## tetragonal HgInGaSe₄ (I4̄, no. 82), (103) slab
r²SCAN+rVV10 results
surface energy: 0.58 J/m2